Calculated properties

When Au1 Ga4 Pd3 Y2 (space group P-4m2) is calculated with r2SCAN (remark: metallic, and in good metals electrons carry most of the heat), the bulk modulus divided by modulus of rigidity is 5.78, the P-wave velocity VP is 4.04 km s⁻¹, the sound velocity vT (shear mode) is 1.52 km s⁻¹, the average sound velocity is 1.72 km s⁻¹, the TD is 193 K and the glass limit of κ_lat is 0.56 W/mK. When Br6 In5 Na1 (space group C2/m) is calculated with r2SCAN+rVV10 shifted to the HSE06 gap, the calculated offset of the absorption onset above the band gap is 0.25 eV, the energy at which direct absorption first reaches 10 per micrometre is 2.29 eV, the direct contribution to the absorption coefficient at 589 nm is 6.5 per μm and the ideal solar conversion efficiency of a 0.5 micron thick PV cell without phonon-assisted absorption is 23.2 %. When B1 O5 V3 (space group P21212) is calculated with r2SCAN+U, the formation energy per atom is -2.47 eV per atom. We ran r2SCAN+rVV10 on Ba2 Cd1 Te3 (space group Pnma) and found that its VB1–VB2 splitting is 0.00 eV.